Calculated properties

gaseous P(CH3)3, 10 Pa in 100 Pa of N2 by unimolecular rate theory on ωB97M-V//PBE0-D3(BJ) (remark: this method missed its lab check on main-group rates) -> log10 of an upper bound on the total one-step unimolecular decomposition rate in s⁻¹ (100 °C) -24.8, log10 of an upper bound on the total one-step unimolecular decomposition rate in s⁻¹ (200 °C) -15.5, log10 of an upper bound on the total one-step unimolecular decomposition rate in s⁻¹ (300 °C) -9.5, log10 of an upper bound on the total one-step unimolecular decomposition rate in s⁻¹ (400 °C) -5.3, temperature at which an upper bound on the total one-step unimolecular decomposition rate reaches 0.01 s⁻¹ 510 °C
gaseous CH3Cl, 10 Pa in 100 Pa of N2 by unimolecular rate theory on PBE0-D3(BJ) (remark: the same calculation in ωB97M-V missed its lab check on main-group rates) -> log10 of an upper bound on the total one-step unimolecular decomposition rate in s⁻¹ (100 °C) -35.5, log10 of an upper bound on the total one-step unimolecular decomposition rate in s⁻¹ (200 °C) -25.4, log10 of an upper bound on the total one-step unimolecular decomposition rate in s⁻¹ (300 °C) -18.8, log10 of an upper bound on the total one-step unimolecular decomposition rate in s⁻¹ (400 °C) -14.2
gaseous MoCp2Cl2, 10 Pa in 100 Pa of N2 by unimolecular rate theory on r²SCAN-D4//PBE0-D3(BJ) (remark: the same calculation in ωB97M-V missed its lab check on main-group rates; the fastest channel needs a change of spin, so may be far slower) -> log10 of an upper bound on the total one-step unimolecular decomposition rate in s⁻¹ (100 °C) -10.0, log10 of an upper bound on the total one-step unimolecular decomposition rate in s⁻¹ (200 °C) -3.2, log10 of an upper bound on the total one-step unimolecular decomposition rate in s⁻¹ (300 °C) 1.2, log10 of an upper bound on the total one-step unimolecular decomposition rate in s⁻¹ (400 °C) 4.1, temperature at which an upper bound on the total one-step unimolecular decomposition rate reaches 0.01 s⁻¹ 225 °C
gaseous [CH3][N]1[SiH]2[N]([CH3])[C]12[CH3], 10 Pa in 100 Pa of N2 by unimolecular rate theory on ωB97M(2)//PBE0-D3(BJ) (remark: the same calculation in ωB97M-V missed its lab check on main-group rates; faster routes may be missing) -> log10 of an upper bound on the total one-step unimolecular decomposition rate in s⁻¹ (100 °C) -21.3, log10 of an upper bound on the total one-step unimolecular decomposition rate in s⁻¹ (200 °C) -12.9, log10 of an upper bound on the total one-step unimolecular decomposition rate in s⁻¹ (300 °C) -7.4, log10 of an upper bound on the total one-step unimolecular decomposition rate in s⁻¹ (400 °C) -3.5, temperature at which an upper bound on the total one-step unimolecular decomposition rate reaches 0.01 s⁻¹ 450 °C
gaseous SiCl4, 10 Pa in 100 Pa of N2 by unimolecular rate theory on ωB97M(2)//PBE0-D3(BJ) (remark: the same calculation in ωB97M-V missed its lab check on main-group rates) -> log10 of an upper bound on the total one-step unimolecular decomposition rate in s⁻¹ (100 °C) -46.5, log10 of an upper bound on the total one-step unimolecular decomposition rate in s⁻¹ (200 °C) -33.3, log10 of an upper bound on the total one-step unimolecular decomposition rate in s⁻¹ (300 °C) -24.9, log10 of an upper bound on the total one-step unimolecular decomposition rate in s⁻¹ (400 °C) -19.1
gaseous AlCpCl2, 10 Pa in 100 Pa of N2 by unimolecular rate theory on PBE0-D3(BJ) (remark: the same calculation in ωB97M-V missed its lab check on main-group rates) -> log10 of an upper bound on the total one-step unimolecular decomposition rate in s⁻¹ (100 °C) -27.0, log10 of an upper bound on the total one-step unimolecular decomposition rate in s⁻¹ (200 °C) -17.3, log10 of an upper bound on the total one-step unimolecular decomposition rate in s⁻¹ (300 °C) -10.9, log10 of an upper bound on the total one-step unimolecular decomposition rate in s⁻¹ (400 °C) -6.5, temperature at which an upper bound on the total one-step unimolecular decomposition rate reaches 0.01 s⁻¹ 545 °C
gaseous MoH2(EtCp)2, 10 Pa in 100 Pa of N2 by unimolecular rate theory on ωB97M(2)//PBE0-D3(BJ) (remark: the same calculation in ωB97M-V missed its lab check on main-group rates; the fastest channel needs a change of spin, so may be far slower) -> log10 of an upper bound on the total one-step unimolecular decomposition rate in s⁻¹ (100 °C) -1.3, log10 of an upper bound on the total one-step unimolecular decomposition rate in s⁻¹ (200 °C) 2.7, log10 of an upper bound on the total one-step unimolecular decomposition rate in s⁻¹ (300 °C) 5.3, log10 of an upper bound on the total one-step unimolecular decomposition rate in s⁻¹ (400 °C) 6.6, temperature at which an upper bound on the total one-step unimolecular decomposition rate reaches 0.01 s⁻¹ 85 °C
gaseous MoOCl4, 10 Pa in 100 Pa of N2 by unimolecular rate theory on r²SCAN-D4//PBE0-D3(BJ) (remark: the same calculation in ωB97M-V missed its lab check on main-group rates) -> log10 of an upper bound on the total one-step unimolecular decomposition rate in s⁻¹ (100 °C) -14.3, log10 of an upper bound on the total one-step unimolecular decomposition rate in s⁻¹ (200 °C) -8.1, log10 of an upper bound on the total one-step unimolecular decomposition rate in s⁻¹ (300 °C) -4.3, log10 of an upper bound on the total one-step unimolecular decomposition rate in s⁻¹ (400 °C) -1.8, temperature at which an upper bound on the total one-step unimolecular decomposition rate reaches 0.01 s⁻¹ 390 °C
gaseous cyclo[C(CHCH2)CHCHCHCHCH], 10 Pa in 100 Pa of N2 by unimolecular rate theory on CCSD(T)//PBE0-D3(BJ) (remark: the same calculation in ωB97M-V missed its lab check on main-group rates; faster routes may be missing) -> log10 of an upper bound on the total one-step unimolecular decomposition rate in s⁻¹ (100 °C) -43.6, log10 of an upper bound on the total one-step unimolecular decomposition rate in s⁻¹ (200 °C) -30.8, log10 of an upper bound on the total one-step unimolecular decomposition rate in s⁻¹ (300 °C) -22.4, log10 of an upper bound on the total one-step unimolecular decomposition rate in s⁻¹ (400 °C) -16.5
gaseous NiO, 10 Pa in 100 Pa of N2 by unimolecular rate theory on r²SCAN-D4//PBE0-D3(BJ) (remark: the same calculation in ωB97M-V missed its lab check on main-group rates; a ground state's spin is unsure) -> log10 of an upper bound on the total one-step unimolecular decomposition rate in s⁻¹ (100 °C) -50.5, log10 of an upper bound on the total one-step unimolecular decomposition rate in s⁻¹ (200 °C) -38.4, log10 of an upper bound on the total one-step unimolecular decomposition rate in s⁻¹ (300 °C) -30.5, log10 of an upper bound on the total one-step unimolecular decomposition rate in s⁻¹ (400 °C) -25.0
gaseous AlH3(N(CH3)3), 10 Pa in 100 Pa of N2 by unimolecular rate theory on ωB97M(2)//PBE0-D3(BJ) (remark: the same calculation in ωB97M-V missed its lab check on main-group rates) -> log10 of an upper bound on the total one-step unimolecular decomposition rate in s⁻¹ (100 °C) -1.4, log10 of an upper bound on the total one-step unimolecular decomposition rate in s⁻¹ (200 °C) 2.2, log10 of an upper bound on the total one-step unimolecular decomposition rate in s⁻¹ (300 °C) 4.2, log10 of an upper bound on the total one-step unimolecular decomposition rate in s⁻¹ (400 °C) 5.3, temperature at which an upper bound on the total one-step unimolecular decomposition rate reaches 0.01 s⁻¹ 90 °C
gaseous ZrI3, 10 Pa in 100 Pa of N2 by unimolecular rate theory on r²SCAN-D4//PBE0-D3(BJ) (remark: the same calculation in ωB97M-V missed its lab check on main-group rates; a ground state's spin is unsure) -> log10 of an upper bound on the total one-step unimolecular decomposition rate in s⁻¹ (100 °C) -35.5, log10 of an upper bound on the total one-step unimolecular decomposition rate in s⁻¹ (200 °C) -25.4, log10 of an upper bound on the total one-step unimolecular decomposition rate in s⁻¹ (300 °C) -18.8, log10 of an upper bound on the total one-step unimolecular decomposition rate in s⁻¹ (400 °C) -14.3
gaseous ZrF4, 10 Pa in 100 Pa of N2 by unimolecular rate theory on CCSD(T)//PBE0-D3(BJ) (remark: the same calculation in ωB97M-V missed its lab check on main-group rates; faster routes may be missing) -> log10 of an upper bound on the total one-step unimolecular decomposition rate in s⁻¹ (100 °C) -75.0, log10 of an upper bound on the total one-step unimolecular decomposition rate in s⁻¹ (200 °C) -54.4, log10 of an upper bound on the total one-step unimolecular decomposition rate in s⁻¹ (300 °C) -41.8, log10 of an upper bound on the total one-step unimolecular decomposition rate in s⁻¹ (400 °C) -33.2
gaseous CH3CH(CH3)NCCHNC(CH3)CH3, 10 Pa in 100 Pa of N2 by unimolecular rate theory on r²SCAN-D4//PBE0-D3(BJ) (remark: the same calculation in ωB97M-V missed its lab check on main-group rates; faster routes may be missing) -> log10 of an upper bound on the total one-step unimolecular decomposition rate in s⁻¹ (100 °C) -1.9, log10 of an upper bound on the total one-step unimolecular decomposition rate in s⁻¹ (200 °C) 2.7, log10 of an upper bound on the total one-step unimolecular decomposition rate in s⁻¹ (300 °C) 4.9, log10 of an upper bound on the total one-step unimolecular decomposition rate in s⁻¹ (400 °C) 5.9, temperature at which an upper bound on the total one-step unimolecular decomposition rate reaches 0.01 s⁻¹ 100 °C
gaseous TaF3, 10 Pa in 100 Pa of N2 by unimolecular rate theory on r²SCAN-D4//PBE0-D3(BJ) (remark: the same calculation in ωB97M-V missed its lab check on main-group rates; the fastest channel needs a change of spin, so may be far slower; a ground state's spin is unsure) -> log10 of an upper bound on the total one-step unimolecular decomposition rate in s⁻¹ (100 °C) -71.3, log10 of an upper bound on the total one-step unimolecular decomposition rate in s⁻¹ (200 °C) -53.4, log10 of an upper bound on the total one-step unimolecular decomposition rate in s⁻¹ (300 °C) -41.8, log10 of an upper bound on the total one-step unimolecular decomposition rate in s⁻¹ (400 °C) -33.7
gaseous CHCNH2, 10 Pa in 100 Pa of N2 by unimolecular rate theory on ωB97M(2)//PBE0-D3(BJ) (remark: the same calculation in ωB97M-V missed its lab check on main-group rates; faster routes may be missing) -> log10 of an upper bound on the total one-step unimolecular decomposition rate in s⁻¹ (100 °C) -35.1, log10 of an upper bound on the total one-step unimolecular decomposition rate in s⁻¹ (200 °C) -24.6, log10 of an upper bound on the total one-step unimolecular decomposition rate in s⁻¹ (300 °C) -17.9, log10 of an upper bound on the total one-step unimolecular decomposition rate in s⁻¹ (400 °C) -13.2